Computed values

YTe (P6_3/mmc)
functional: r2SCAN, for the best-conducting or the mean polarisation
lowest plasmon energy ħω_p (highest-conductivity or averaged polarization): 16.06 eV